crystal; space group; case; theory; remark; result; measured
PbZn₄S₄Te; R3m; -; optB88-vdW; -; density of states within about 0.2 eV of the Fermi energy 0.142 states/eV per atom; -
YIrAl4Si2; P4/mmm; -; DFT-PBEsol; -; density of states within about 0.2 eV of the Fermi energy 0.315 states/eV per atom; -
FeB-type TiSi; Pnma; +3.38% shear strain between [100] and [010]; DFT-HSE06; -; "density of states within about 0.2 eV of the Fermi energy 0.181 states/eV per atom; strain energy per atom 8.314 meV/atom; shearing stress 5.416 GPa"; -
intermetallic Ti₃W₂Ru; P4/mmm; -; DFT-PBEsol; -; "density of states within about 0.2 eV of the Fermi energy 1.074 states/eV per atom; shear modulus (VRH average) 73.71 GPa; Young's modulus E in the Hill approximation 198.4 GPa; elastic constant C11 309.0 GPa; elastic constant C12 179.8 GPa; elastic constant C13 161.8 GPa"; -
palladium nickel germanide (PdNiGe); P4/nmm; uniaxially strained by +1% along [001]; rev-vdW-DF2; -; "density of states within about 0.2 eV of the Fermi energy 0.190 states/eV per atom; strain energy per atom 0.789 meV/atom; axial stress under uniaxial loading (tensile positive) 1.798 GPa"; -
Sr₂Ru₂NiIrAs₄; C222; biaxial ε∥ = -1.2%, (010) plane; rev-vdW-DF2; -; "density of states within about 0.2 eV of the Fermi energy 0.561 states/eV per atom; strain energy per atom 1.933 meV/atom; average in-plane stress (σxx + σyy)/2 (tensile > 0) -1.553 GPa"; -
intermetallic Co₂FeSn₃; Cmmm; -; HSE12s; not the ground state; "density of states within about 0.2 eV of the Fermi energy 0.338 states/eV per atom; spin polarization near the Fermi level 3.27 %; maximum local spin moment 3.463 Bohr magnetons"; -
tin copper germanide (SnCuGe); F-43m; -; AM05; doubtful; "density of states within about 0.2 eV of the Fermi energy 0.496 states/eV per atom; ⟨vF⟩ 9.997 10⁵ m/s"; -
ordered Hf₀.₅Zr₀.₅AgCuAl; P-4m2; -; r2SCAN+SOC; -; density of states within about 0.2 eV of the Fermi energy 0.325 states/eV per atom; -
CsCl-type LaAg; Pm-3m; -; optB88-vdW; -; "density of states within about 0.2 eV of the Fermi energy 1.073 states/eV per atom; ⟨vF⟩ 4.521 10⁵ m/s"; -
scandium silicide (Sc₂Si); I4/mcm; -; DFT-PBEsol; -; "density of states within about 0.2 eV of the Fermi energy 1.527 states/eV per atom; shear modulus (VRH average) 42.27 GPa; Young's modulus E in the Hill approximation 109.0 GPa; elastic constant C11 128.2 GPa; elastic constant C12 75.30 GPa; elastic constant C13 66.11 GPa"; -
intermetallic Sr₂PdPtSn₆; Amm2; -; DFT-r2SCAN; -; density of states within about 0.2 eV of the Fermi energy 0.346 states/eV per atom; -
B2 MnPd; -; shear strain of +5.4% between the [110] and [001] directions; DFT-HSE06; not the ground state; "density of states within about 0.2 eV of the Fermi energy 0.403 states/eV per atom; spin polarization near the Fermi level -31.08 %; maximum local spin moment 4.472 Bohr magnetons; strain energy per atom 10.48 meV/atom; shearing stress 3.932 GPa"; unstrained MnPd (P4/mmm): ordered moment 4.4 μB (for Mn, neutron diffraction)
osbornite (titanium(III) nitride); -; biaxial ε∥ = +2%, (111) plane; SCAN+rVV10; -; "density of states within about 0.2 eV of the Fermi energy 0.420 states/eV per atom; ⟨vF⟩ 7.070 10⁵ m/s; strain energy per atom 15.06 meV/atom; average in-plane stress (σxx + σyy)/2 (tensile > 0) 10.86 GPa"; -
nickel boride (NiB₂); P6₃/mmc; -; HSEsol; -; density of states within about 0.2 eV of the Fermi energy 0.294 states/eV per atom; -
titanium tungsten nitride (TiWN₂); Pmmn; -; OFR2; -; density of states within about 0.2 eV of the Fermi energy 0.172 states/eV per atom; -